Simulation summary

compound & symmetry & method & shear modulus G [GPa] & Young modulus [GPa] \\
\hline
GaSiTe & R-3m & r2SCAN+D4 & 23 & 57 \\